Simulation summary

Formula; Case; Functional; Remark; Penetration energy of the molecule through the preadsorbed layer vs. gas phase [eV]
SiH4 on F-precovered Mo(321) (10.8 F/nm²); surface cell area 1.11 nm²; optB88-vdW//rev-vdW-DF2; "a rough estimate, and no saddle; the path's top lies elsewhere"; 0.36